Calculated properties

LAK on r2SCAN geometries predicts that an O atom (bonded to 1 In, 1 Ga and 1 Zn; to 1 In, 1 Ga and 2 Zn without the defect; 3.70 Å from the defect) at interstitial H (charge -1; as H on metal; nearest metals Zn at 1.6 Å, Zn at 2.0 Å, In at 2.7 Å, Ga at 2.8 Å and Zn at 3.1 Å) in amorphous InGaZnO$_4$ quenched at 270 K/ps (remark: such values missed their lab check; a learned potential made the glass; usually not the lowest form at this charge; includes a lasting rearrangement of the glass) has a ¹⁷O C_Q of 3.69 MHz.

HSE06 on r2SCAN geometries gives an O atom (bonded to 2 In and 1 Ga at 1.82 to 2.18 Å) in amorphous indium gallium zinc oxide with an atomic ratio of In:Ga:Zn = 3:1:2 (pristine structure from quench run 5) (remark: such values missed their lab check; a learned potential made the glass) a ¹⁷O C_Q of 5.45 MHz.

HSE06 on r2SCAN geometries gives an O atom (bonded to 1 In and 2 Ga; 3.28 Å from the defect) at an O vacancy (charge +2; the missing O was bonded to 2 Ga and 1 Zn; nearest metals Zn at 1.6 Å, Ga at 2.4 Å, Ga at 2.7 Å, Zn at 3.5 Å and Ga at 3.5 Å) in amorphous indium gallium zinc oxide with an atomic ratio of In:Ga:Zn = 2:3:1 (remark: such values missed their lab check; a learned potential made the glass) a ¹⁷O C_Q of 4.57 MHz.

HSE06 on r2SCAN geometries gives an O atom (bonded to 1 In, 2 Ga and 1 Zn; 3.23 Å from the defect) at interstitial H (charge -1; as H on metal; nearest metals In at 1.9 Å, In at 2.0 Å, In at 2.2 Å, Zn at 2.9 Å and Ga at 3.2 Å) in amorphous indium gallium zinc oxide with an atomic ratio of In:Ga:Zn = 2:2:1 (remark: such values missed their lab check; a learned potential made the glass; usually not the lowest form at this charge) a ¹⁷O C_Q of -2.94 MHz.

LAK on r2SCAN geometries gives an O atom (bonded to 3 In and 1 Ga; 3.94 Å from the defect) at an O vacancy (charge +2; the missing O was bonded to 2 In and 1 Ga; nearest metals In at 2.1 Å, In at 2.7 Å, Ga at 3.0 Å, Ga at 3.1 Å and Ga at 3.2 Å) in indium gallium oxide (amorphous, 1 In per 1 Ga) (remark: such values missed their lab check; a learned potential made the glass; includes a lasting rearrangement of the glass) a ¹⁷O C_Q of 1.55 MHz.

HSE06 on r2SCAN geometries gives an O atom (bonded to 3 Ga; 2.50 Å from the defect) (the lower in coupling of 2 such) at interstitial H (charge -1; as H on metal; nearest metals Ga at 1.5 Å, Ga at 1.9 Å, Ga at 2.9 Å, Ga at 3.2 Å and Ga at 3.3 Å) in amorphous Ga2O3 (remark: such values missed their lab check; a learned potential made the glass; usually not the lowest form at this charge) a ¹⁷O C_Q of 6.01 MHz.

r2SCAN meta-GGA predicts that an O atom (bonded to 1 In and 3 Zn; 2.85 Å from the defect) at an O vacancy holding one H (charge -1; as H on metal; the missing O was bonded to 2 In and 1 Ga; nearest metals Ga at 1.5 Å, In at 1.7 Å, In at 2.3 Å, Ga at 3.8 Å and In at 3.9 Å) in amorphous indium gallium zinc oxide with an atomic ratio of In:Ga:Zn = 2:1:1 (remark: such values missed their lab check; a learned potential made the glass; metals trap two of the electrons, and in HSE06 such forms are almost never as stable as charge +1) has a ¹⁷O C_Q of 3.58 MHz and a η$_Q$ of 0.75.

HSE06 on r2SCAN geometries gives an O atom (bonded to 2 In and 2 Zn; 2.60 Å from the defect) at an O vacancy holding one H (charge +1; as H on metal; the missing O was bonded to 2 Ga and 1 Zn; nearest metals Ga at 1.7 Å, Ga at 1.9 Å, Zn at 2.0 Å, In at 3.2 Å and Zn at 3.4 Å) in amorphous indium gallium zinc oxide with an atomic ratio of In:Ga:Zn = 1:1:2 (remark: such values missed their lab check; a learned potential made the glass) a ¹⁷O C_Q of 1.97 MHz.

r2SCAN meta-GGA gives an O atom (bonded to 2 In and 1 Zn; 3.67 Å from the defect) at interstitial H (charge -1; as a hydroxyl; nearest metals Zn at 2.3 Å, Zn at 2.4 Å, In at 2.5 Å, In at 2.7 Å and In at 3.3 Å) in amorphous indium gallium zinc oxide with an atomic ratio of In:Ga:Zn = 2:1:2 (remark: such values missed their lab check; a learned potential made the glass; metals trap two of the electrons, and in HSE06 such forms are almost never as stable as charge +1; includes a lasting rearrangement of the glass) a ¹⁷O C_Q of 3.52 MHz and a η$_Q$ of 0.38.